Crystal & Functional & Result \\
\hline
pseudomorphic Cu/Ir(110) & r2SCAN+rVV10 & in-plane biaxial strain relative to the film's own bulk fcc (110) (positive = tensile) 7.7 % \\
pseudomorphic Ta film on the bare TiN(100) surface & r2SCAN+rVV10 & misfit strain ε$_{m}$ of the film, referenced to its own bcc (100) (tensile positive) -9.3 %; biaxial strain ε vs. fcc (100) at equal volume per atom (tensile > 0) 1.8 % \\
pseudomorphic Al film on the bare TiN(100) surface & r2SCAN+rVV10 & in-plane biaxial strain relative to the film's own bulk fcc (100) (positive = tensile) 5.9 % \\
pseudomorphic Zr on Nb(100) & r2SCAN+rVV10 & biaxial strain ε vs. fcc (100) at equal volume per atom (tensile > 0) 2.8 % \\
pseudomorphic Re film on the bare ZrN(100) surface & r2SCAN+rVV10 & ε$_{∥}$ relative to bcc (100) at the same atomic volume (+ tensile, − compressive) 5.1 % \\
pseudomorphic Re on Ag(110) & r2SCAN+rVV10 & biaxial strain ε vs. fcc (110) at equal volume per atom (tensile > 0) 5.1 % \\
pseudomorphic Co/TiN(111) with 1.0 ML of O substituting for the next N layer & r2SCAN+rVV10 & pseudomorphic strain of the layer relative to its own hexagonal close-packed (0001) plane (positive when stretched) 21.2 % \\
pseudomorphic W film on the bare TiC(100) surface & r2SCAN+rVV10 & misfit strain ε$_{m}$ of the film, referenced to its own bcc (100) (tensile positive) -3.4 % \\